Calculated properties

* gaseous pentamethoxotantalum (Ta(OMe)5), O atom (bonded to C and Ta; one of 5 alike), isolated-molecule calculation: r2SCAN+rVV10 interatomic distance between bonded O and C atoms 1.41 Å, interatomic distance between bonded O and Ta atoms 1.92 Å
* a free-standing (-111) film of 6 cation layers cut from monoclinic (P21/c) HfO2, bare, doped with 1 Al for Hf and 1 F for O per 44 Å² cell, dopants in the outermost cation layer: r2SCAN+rVV10 (remark: not checked against measurements) solution energy (taking up corundum and HF and giving off monoclinic HfO2 and H2O) -0.584 eV per Al, ΔE_vac(doped) − ΔE_vac(undoped) with ΔE_vac taken as dopant-side face minus far face -0.08 eV
* gaseous As(SH)3: PBE0-D3(BJ) As-S internuclear separation (center-ligand) 2.245 Å, IAO atomic charge at the As center 0.47 e, net Bader charge on the As center 0.90 e
* wurtzite Al0.67Sc0.33N with Gd on 16.7% of the cation sites, stress-free, one quasi-random Al24Sc16Gd8N48 cell, uniform polarization reversal through the layered hexagonal structure: DFT-LDA (remark: the same calculation in r2SCAN+rVV10 missed its lab check; real films switch at far lower fields) intrinsic coercive field from the maximum slope of the switching path, forward 9.5 MV/cm, intrinsic coercive field for backward switching, from the steepest slope of the energy path 10.1 MV/cm
* PO* → O* + P* on Al/Rh-terminated RhAl(110): rev-vdW-DF2 (remark: this method missed its lab check) activation energy (Ea) relative to the adsorbed reactant state 0.57 eV
* clean Mo(110), Mo(CO)6 adsorbed on a full inhibitor layer of pivalic acid (bound by tBuCOOH → C5H9O* + O* + ½ H2; 2.6 per nm²), less one molecule per cell,, 1.54 nm² supercell: r2SCAN+rVV10 minimum interatomic distance between O of the adsorbed molecule and Mo of the substrate surface 2.22 Å, vertical position of the precursor's Mo atom relative to the topmost non-hydrogen atom of the unperturbed layer, positive above 1.3 Å, net QTAIM (Bader) charge of the adsorbed species -0.15 e
* clean TiN(100) surface, reaction [C6H6N]* + RuCp2 → C5H5* + [C6H6N]Ru(C5H5) (RuCp2 = bis(cyclopentadienyl)ruthenium) at a full inhibitor layer of aniline (bound by aniline → C6H6N* + ½ H2; 4.5 per nm²), at a gas pressure of 10 Pa, in a 1.78 nm² simulation cell: transition-state theory on r2SCAN+rVV10 (remark: not checked against measurements; from a constrained structure, not a true saddle; its electronic state is in doubt; the final products' energy is unknown; with estimated vibrations) log10 of the site-normalized net reaction rate in s⁻¹ at 150 °C, with competing channels neglected -50.2, log10 of the site-normalized net reaction rate in s⁻¹ at 250 °C, with competing channels neglected -40.6, log10 of the site-normalized net reaction rate in s⁻¹ at 350 °C, with competing channels neglected -34.0
* amorphous In-Zn oxide (In:Zn = 2:1), O atom (bonded to 2 In and 2 Zn at 1.96 to 2.14 Å), defect-free, quenched sample 1: r2SCAN with semicore states (remark: such values missed their lab check; a learned potential made the glass) ¹⁷O quadrupole coupling C_Q (eQV_zz/h) 2.53 MHz
* S-substituted monoclinic HfO2(-111) (6.9 O/nm² replaced, initially bare surface), 1.31 nm² surface cell: r2SCAN+rVV10 (remark: a rebuilt layer, which a real surface needn't reach; from a provisional projection) ICOHP_avg,before of retained Hf–O back bonds for surface Hf that ends up bonded to 1 added S -4.48 eV, ICOHP_avg,after of retained Hf–O back bonds for surface Hf coordinated by 1 added S -4.67 eV
* HfF4(100) with an extra HfF4 formula unit, ligand transfer F* + Hhfac → hfac* + HF, which hands hfac to the added Hf atom (originally bonded to 6 F), 1.52 nm² surface cell: ωB97M-V//r2SCAN+rVV10 (remark: r2SCAN+rVV10 missed its lab check on barriers; a lower path may exist) activation energy from the adsorbed state 0.77 eV, transition-state energy relative to the separated reactants -0.49 eV, reverse barrier from the adsorbed products 0.35 eV
* free-standing brookite TiO2(001) slab with 6 cation layers, planes indexed using lattice constants 9.2, 5.4, 5.1 Å, after adsorption of 2 NH3 on each face of the 50 Å² cell: r2SCAN+rVV10 (remark: not checked against measurements; sensitive to the arrangement of H; the k-mesh can miss a band edge) ionisation potential averaged over the two faces 6.20 eV, EA (average of both surfaces) 3.42 eV, calculated energy band gap (counting any surface states) 2.77 eV
* Ti at the coincidence interface of Mo(110) with Ta-terminated WC-type TaN(0001), one solute atom per 1.05 nm², matched at 15:14 surface cells, rotated by 0.4°, TaN strained by 1.4% and -0.7%: DFT (PBEsol) (remark: the same calculation in r2SCAN missed its lab check; an idealized interface, with no sites tried inside the TaN) Rice-Wang strengthening energy per solute atom (positive = strengthening, negative = embrittling), solute remaining on the Mo surface -0.22 eV
* aluminium nitride, Bi substituting for Al, electrically neutral: PBEsol (partly with r2SCAN force constants) + T-matrix (remark: not checked against measurements) ν_res for phonon scattering 2.2 THz
* clean W(110) surface after uptake of 4.7 Cl atoms/nm², removal of one surface atom as W(g), 0.85 nm² surface cell: RPBE//r2SCAN+rVV10 (remark: not checked against measurements; an upper bound) lowest removal energy found among the sites, with any ligands supplied by the surface 8.49 eV
* near-surface O migration away from the bulk at Al-terminated θ-CuAl2(001), O coverage 1.4 nm⁻², lowest-energy subsurface site (depth ≤ 2.15 Å) → lowest-energy adsorption site: RPBE on rescaled rev-vdW-DF2 geometries (remark: not checked against measurements) overall barrier height excluding zero-point energy 0.91 eV
* CoSi2 (Fm-3m), free-standing 0.75 nm thick (110) film, 4 atomic layers, with 5 H atoms/nm² adsorbed in an ordered layer on the top face: RPBE on rescaled r2SCAN geometries (remark: not checked against measurements) [E(slab + n H) − E(slab) − (n/2) E(H2)]/n without ZPE -0.17 eV
* the reaction AlH2* → AlH* + H* on Pt(111): r2SCAN+rVV10//rev-vdW-DF2 (remark: the same calculation in rev-vdW-DF2 missed its lab check; a bond is so stretched that an adsorbate may be little more than its pieces) activation energy (Ea) relative to the adsorbed reactant state 0.06 eV
* initially unpassivated, dimerized germanium (100) in the buckled p(2×2) structure, after adsorbing 12.5 bromine atoms per nm², 1.28 nm² surface cell: r2SCAN+rVV10 (remark: a rebuilt layer, which a real surface needn't reach; from a provisional projection) ICOHP(Br-Ge), mean for added Br bonded to 1 Ge -5.52 eV, average covalent bond order ICOBI between Br and Ge for newly added Br bonded to 1 Ge 0.88
* reaction Ru(tmm)(CO)3* → Ru(tmm)(CO)2* + CO* on Ru(0001), tmm: trimethylenemethane: RPBE//rev-vdW-DF2 (remark: the saddle is mainly another motion than the bond's breaking) activation energy (Ea) relative to the adsorbed reactant state 0.30 eV, transition-state energy referenced to the vapour-phase reactant -0.78 eV
* magnesium at the Σ5 [001](310) symmetrical tilt grain boundary in fcc copper, on Cu sites, solute coverage 1.24 atoms/nm²: PBEsol + Landauer transport (remark: the same calculation in r2SCAN missed its lab check on pure metals' clean boundaries; may not be converged) RA_doped − RA_clean -0.004 fΩ m², RA 0.148 fΩ m², mean electron reflection probability 14.5 %, area-normalised Landauer conductance, G/A 0.9814 ×10¹⁵ S/m²
* bare amorphous InGaZnO4, F atom (bonded to W; one of 4 alike) of intact adsorbed WF6, coverage 0.86 per nm²: PBEsol ΔSCF on r2SCAN+rVV10 geometries (remark: its lab check passed, but had no case like this; one small patch, and a learned potential made the glass; partly dissociated, with a bond stretched by over 18%; a bond of the surface opens; less sure, as electrons probably drifted into a level that the hole pulls down) binding energy Eb of the fluorine 1s level with respect to the vacuum level of the surface without adsorbates (calibrated to one measured line) 691.33 eV
* interstitial H near the interface of SiO2 on Si(001) (model 2), 0.1 Å into the Si from interface 2, bonded to 2 Si at charge +1, bonded to 1 Si at charge -1: HSE06 hybrid DFT (remark: one site in one model; one charge is only metastable; this method missed its lab check) E − Ev of Si for the vertical -1 → 0 transition 0.69 eV, lattice relaxation energy following the vertical -1 → 0 transition 0.49 eV, total mass-weighted displacement, 0/-1 3.2 amu^½ Å
* aqueous species TeOF3(OH)2⁻, octahedral coordination, spin singlet: B3LYP-D4/C-PCM with no outer waters minimum Te–F bond length 1.959 Å, longest bonded Te–F distance 1.978 Å, Te–O(oxo) bond distance 1.831 Å, shortest bond distance r(Te–OH) 1.963 Å, maximum Te–OH bond distance 1.968 Å
* β-Si3N4 (P63/m), Sb on Si's site, charge +1, no free-carrier scattering, 1e20 defects/cm³, averaged over directions: r2SCAN + T-matrix and Boltzmann transport (remark: this method missed its lab check on dopants that give free carriers; may not be converged in the phonon mesh; this method makes the pure crystal's conductivity far too high) lattice thermal conductivity at 300 K with defect scattering from the mass difference only 84.5 W/m·K
* Si(100) 2×1 with both atoms of every dimer bearing one Cl, and F in place of 3.4 Cl per nm², removal of one surface atom as SiF4(g), 1.18 nm² surface cell: r2SCAN+rVV10 (remark: not checked against measurements; an upper bound) lowest removal energy found among the sites, with any ligands supplied by the surface 4.96 eV
* wurtzite Al0.75Sc0.25N with Zn on 12.5% of the cation sites and compensating vacancies on 4.17% of the N sites, 0 GPa, one Al30Sc12Zn6N46 quasirandom supercell, lowest of the unconstrained ferroelectric switching paths found, 48 formula units: r2SCAN meta-GGA (remark: not checked against measurements) switching barrier Eb 53.5 meV per formula unit
* amorphous InGaO_x (In/Ga = 3/1), In atom (bonded to 5 O; 3.47 Å from the defect) at interstitial H (charge -1; as H on metal; nearest metals Ga at 1.5 Å, Ga at 3.0 Å, In at 3.0 Å, Ga at 3.1 Å and Ga at 3.2 Å): HSE06 on r2SCAN geometries (remark: such values missed their lab check, which had only other elements; a learned potential made the glass; usually not the lowest form at this charge) ¹¹⁵In nuclear quadrupole coupling constant (C_Q) -81 MHz
* amorphous sp²-bonded BN, reaction B-N + NH3 → B-NH2 + H-N of one molecule with one B-N bond, at one 1.47 Å bond picked as typical, with the attacked B bonded to 3 N, and the leaving N to 3 B at angles of 110° and 122° to the bond: r2SCAN+rVV10 (remark: the glass is a bond-switching model; other bonds change too; the attacked bond doesn't fully break) ZPE-corrected minus uncorrected reaction energy (both measured from the free gas and the empty glass) 0.16 eV
* amorphous Ga-Zn oxide (Ga:Zn = 5:1), O atom (bonded to 3 Ga; 2.82 Å from the defect) at an O vacancy (charge +2; the missing O was bonded to 3 Ga and 1 Zn; nearest metals Ga at 1.9 Å, Zn at 2.4 Å, Ga at 2.4 Å, Ga at 2.5 Å and Ga at 3.2 Å): LAK on r2SCAN geometries (remark: such values missed their lab check; a learned potential made the glass) ¹⁷O quadrupole coupling C_Q (eQV_zz/h) 4.93 MHz
* Zr5ZnSb3 (P63/mcm), r2SCAN structure: LAK + Boltzmann transport with a constant mean free path (remark: the same calculation in r2SCAN missed its lab check) Hall carrier density at 295 K from the absolute value of the average Hall coefficient 2.52 ×10²² cm⁻³, Hall mobility per nm of mean free path at 295 K 0.845 cm² V⁻¹ s⁻¹
* ligand redistribution Al(C2H5)3(g) + Si2H6(g) → AlH(C2H5)2(g) + CH3CH2SiH2SiH3(g): ωB97M-V//ωB97X-D3(BJ) (remark: not checked against measurements) enthalpy change from reactants to products at 298 K -2.8 kJ mol⁻¹, Gibbs free energy of the products relative to the reactants at 100 °C and 1 bar -12.2 kJ mol⁻¹, Gibbs free energy of the products relative to the reactants at 200 °C and 1 bar -15.0 kJ mol⁻¹, Gibbs free energy of the products relative to the reactants at 300 °C and 1 bar -17.7 kJ mol⁻¹, Gibbs free energy of the products relative to the reactants at 400 °C and 1 bar -20.5 kJ mol⁻¹
* α-cristobalite SiO2(101) with 4.9 single silanols per nm², C atom (bonded to 2 H, C and Al; one of 3 alike) of intact adsorbed AlEt3, coverage 0.61 per nm²: HSE06 ΔSCF on r2SCAN+rVV10 geometries (remark: its lab check passed, but had no case like this) binding energy Eb of the carbon 1s level with respect to the vacuum level of the surface without adsorbates (calibrated to one measured line) 288.50 eV